{"compound": "monoclinic IrZr2P(001) surface", "space_group": "P2_1/m, No. 11", "system": "14.1 Å thick film", "method": "DFT (LDA)", "remark": "doubtful: it includes the strain energy of another functional's geometry", "surface energy [J/m²]": 2.18}
{"compound": "rhombohedral Ga4Ir2Sc(0001) surface", "space_group": "R-3m, No. 166", "system": "6.9 Å thick film", "method": "DFT (PBEsol)", "surface energy [J/m²]": 1.47}
{"compound": "Ta4Ga2N", "space_group": "Pbam", "system": "(100) surface, 7.2 Å film", "method": "hybrid DFT (HSE06)", "remark": "doubtful: it includes the strain energy of another functional's geometry", "surface energy [J/m²]": 2.60}
{"compound": "tetragonal AgLa2Sr(110) surface", "space_group": "P4mm, No. 99", "system": "8.0 Å thick film", "method": "PET-OMAD-S (machine-learned potential)", "surface energy [J/m²]": 0.53}
{"compound": "Ta2InSe2S2", "space_group": "Imm2", "system": "(100) surface, 8.5 Å film", "method": "hybrid DFT (HSE06)", "remark": "doubtful: it includes the strain energy of another functional's geometry", "surface energy [J/m²]": 0.94}
{"compound": "Ag9Cu", "space_group": "Pmmm", "system": "(110) surface, 9.3 Å film", "method": "DFT (PBEsol)", "surface energy [J/m²]": 1.07}
{"compound": "hexagonal SrHOI(11-20) surface", "space_group": "P6_3mc, No. 186", "system": "8.4 Å thick film", "method": "DFT (PBEsol)", "surface energy [J/m²]": 0.32}
{"compound": "hexagonal dizirconium silicide(10-10) surface", "space_group": "P-62m, No. 189", "system": "6.3 Å thick film", "method": "DFT (r2SCAN)", "surface energy [J/m²]": 2.13}
{"compound": "rhombohedral NiCoTaSi3(11-20) surface", "space_group": "R3m, No. 160", "system": "5.8 Å thick film", "method": "SOGGA", "remark": "doubtful: it includes the strain energy of another functional's geometry", "surface energy [J/m²]": 2.31}
{"compound": "orthorhombic Bi2HgCaBa(110) surface", "space_group": "Cmc2_1, No. 36", "system": "9.4 Å thick film", "method": "DFT (PBEsol)", "surface energy [J/m²]": 0.63}
{"compound": "Sc3FeGa3Sn2", "space_group": "P-62m", "system": "(10-10) surface, 18.0 Å film", "method": "PET-OMat-S (machine-learned potential)", "surface energy [J/m²]": 0.80}
{"compound": "monoclinic BiTeS(010) surface", "space_group": "C2/m, No. 12", "system": "4.3 Å thick film", "method": "rMS-RPBEl", "remark": "doubtful: it includes the strain energy of another functional's geometry", "surface energy [J/m²]": 0.12}
{"compound": "tetragonal beryllium dihydride(110) surface", "space_group": "I-42d, No. 122", "system": "5.6 Å thick film", "method": "r²SCAN+rVV10", "surface energy [J/m²]": 1.04}
{"compound": "tetragonal Pb5SSe2Te2(010) surface", "space_group": "I4mm, No. 107", "system": "9.3 Å thick film", "method": "HISS", "remark": "doubtful: it includes the strain energy of another functional's geometry", "surface energy [J/m²]": 0.19}
{"compound": "tetragonal Co8Ta(110) surface", "space_group": "I4/mmm, No. 139", "system": "10.6 Å thick film", "method": "r²SCAN+rVV10", "surface energy [J/m²]": 2.74}
{"compound": "tetragonal Sc5SiS4(110) surface", "space_group": "I4/m, No. 87", "system": "17.5 Å thick film", "method": "MS-B86bl", "remark": "doubtful: it includes the strain energy of another functional's geometry", "surface energy [J/m²]": 0.73}